Calculated properties

When Cr2Pt (Fd-3m) is calculated with PET-OMat-S (machine-learned potential), the shear modulus (VRH average) is 84.73 GPa, the Hill Young's modulus EH is 225.3 GPa, the second-order elastic constant C11 is 356.9 GPa, the second-order elastic constant C12 is 151.6 GPa, the second-order elastic constant C44 is 74.51 GPa and the Poisson's ratio (Voigt–Reuss–Hill average) is 0.329.

When Sc2BaSnO6 (R3) is calculated with DFT (PBEsol), the shear modulus (VRH average) is 64.83 GPa, the Hill Young's modulus EH is 168.6 GPa, the second-order elastic constant C11 is 256.7 GPa, the second-order elastic constant C12 is 103.8 GPa and the second-order elastic constant C13 is 85.97 GPa.

We ran MACE-MPA-0+D3(BJ) (machine-learned potential) on CdHgZn5O7 (R3m) and found that its shear modulus (VRH average) is 23.62 GPa, its Hill Young's modulus EH is 66.32 GPa, its second-order elastic constant C11 is 158.1 GPa, its second-order elastic constant C12 is 89.11 GPa, its second-order elastic constant C13 is 84.66 GPa and its second-order elastic constant C33 is 208.5 GPa.

We ran DFT (PBEsol) on ordered Mg0.2Cd0.2Hg0.6S (R3m) and found that its shear modulus (VRH average) is 16.44 GPa, its Hill Young's modulus EH is 45.16 GPa, its second-order elastic constant C11 is 88.80 GPa, its second-order elastic constant C12 is 49.62 GPa and its second-order elastic constant C13 is 42.41 GPa.

We ran MACE-MPA-0 (machine-learned potential) on ZrLiAg (P4/nmm) and found that its shear modulus (VRH average) is 21.04 GPa, its Hill Young's modulus EH is 55.04 GPa, its second-order elastic constant C11 is 76.01 GPa, its second-order elastic constant C12 is 35.58 GPa, its second-order elastic constant C13 is 40.66 GPa and its second-order elastic constant C33 is 51.05 GPa.

When Ba2SrPbSe4 (P2/m) is calculated with DFT-LDA, the shear modulus (VRH average) is 26.58 GPa, the Hill Young's modulus EH is 67.61 GPa, the Poisson's ratio (Voigt–Reuss–Hill average) is 0.272, the polycrystalline longitudinal sound velocity is 3.806 km s⁻¹ and the transverse sound velocity vt of the polycrystalline aggregate is 2.131 km s⁻¹.

When HfTiTaSn (P4mm) is calculated with PET-OMat-S (machine-learned potential), the shear modulus (VRH average) is 47.21 GPa, the Hill Young's modulus EH is 125.8 GPa, the second-order elastic constant C11 is 155.8 GPa, the second-order elastic constant C12 is 122.6 GPa, the second-order elastic constant C13 is 98.65 GPa and the second-order elastic constant C33 is 177.6 GPa.

We ran PET-OMAD-S (machine-learned potential) on TiVInC (P-6m2) and found that its shear modulus (VRH average) is 88.16 GPa, its Hill Young's modulus EH is 217.6 GPa, its second-order elastic constant C11 is 252.1 GPa, its second-order elastic constant C12 is 69.49 GPa, its second-order elastic constant C13 is 84.55 GPa and its second-order elastic constant C33 is 245.1 GPa.

We ran DFT (r2SCAN) on ordered MgS0.5Se0.25Te0.25 (Cm) and found that its shear modulus (VRH average) is 17.30 GPa, its Hill Young's modulus EH is 46.50 GPa, its Poisson's ratio (Voigt–Reuss–Hill average) is 0.344, its polycrystalline longitudinal sound velocity is 4.978 km s⁻¹ and its transverse sound velocity vt of the polycrystalline aggregate is 2.431 km s⁻¹.

When Na3Ag2AuF6 (C2/m) is calculated with DFT (r2SCAN), the shear modulus (VRH average) is 8.90 GPa, the Hill Young's modulus EH is 25.04 GPa, the max. Γ phonon freq. (computed cell) is 516.3 1/cm, the Poisson's ratio (Voigt–Reuss–Hill average) is 0.406, the polycrystalline longitudinal sound velocity is 3.195 km s⁻¹ and the transverse sound velocity vt of the polycrystalline aggregate is 1.270 km s⁻¹.

We ran rVV10 on Ag2HfBr6 (P-31m) and found that its shear modulus (VRH average) is 6.24 GPa, its Hill Young's modulus EH is 16.94 GPa, its second-order elastic constant C11 is 37.38 GPa, its second-order elastic constant C12 is 20.45 GPa, its second-order elastic constant C13 is 9.86 GPa and its second-order elastic constant C33 is 28.07 GPa.

When Ti2W3CN4 (P3m1) is calculated with PET-OMat-S (machine-learned potential), the shear modulus (VRH average) is 202.3 GPa, the Hill Young's modulus EH is 500.4 GPa, the second-order elastic constant C11 is 602.1 GPa, the second-order elastic constant C12 is 169.0 GPa, the second-order elastic constant C13 is 152.3 GPa and the second-order elastic constant C33 is 702.1 GPa.

We ran PET-MAD-S 1.6 (machine-learned potential) on Mg3Pb4S7 (R-3m) and found that its shear modulus (VRH average) is 35.33 GPa, its Hill Young's modulus EH is 89.48 GPa, its second-order elastic constant C11 is 98.44 GPa, its second-order elastic constant C12 is 39.74 GPa, its second-order elastic constant C13 is 45.65 GPa and its second-order elastic constant C33 is 118.5 GPa.

When WRuCoCu (Pmmm) is calculated with PET-OMat-S (machine-learned potential), the shear modulus (VRH average) is 101.1 GPa, the Hill Young's modulus EH is 266.4 GPa, the Poisson's ratio (Voigt–Reuss–Hill average) is 0.317, the polycrystalline longitudinal sound velocity is 5.386 km s⁻¹, the transverse sound velocity vt of the polycrystalline aggregate is 2.789 km s⁻¹ and the Debye temperature from elastic constants is 395.2 K.

When Bi2Sb4O8Te (P-1) is calculated with DFT (PBEsol), the shear modulus (VRH average) is 18.09 GPa, the Hill Young's modulus EH is 41.66 GPa, the Poisson's ratio (Voigt–Reuss–Hill average) is 0.152, the polycrystalline longitudinal sound velocity is 2.611 km s⁻¹ and the transverse sound velocity vt of the polycrystalline aggregate is 1.673 km s⁻¹.

We ran PET-OMat-S (machine-learned potential) on TaWIr6 (P-6m2) and found that its shear modulus (VRH average) is 187.1 GPa, its Hill Young's modulus EH is 471.6 GPa, its second-order elastic constant C11 is 591.3 GPa, its second-order elastic constant C12 is 189.2 GPa, its second-order elastic constant C13 is 184.5 GPa and its second-order elastic constant C33 is 656.5 GPa.